Computed values

| Crystal | Symmetry | Case | Functional | Remark | Surface formation energy [J m⁻²] |
|---|---|---|---|---|---|
| (10-10)-oriented wurtzite BP surface | - | 11.0-Å-thick slab | r2SCAN | doubtful: it includes the strain energy of another functional's geometry | 1.60 |
| beta-RuP4 | P-1 | (001) surface, 18.6 Å film | r2SCAN | - | 1.54 |
| Pt2InAs | Pmn21 | (100) surface, 5.5 Å film | r2SCAN+rVV10 | doubtful: it includes the strain energy of another functional's geometry | 1.40 |
| Cd2ZnSe3 | I-4m2 | (100) surface, 6.4 Å film | PBE | - | 0.31 |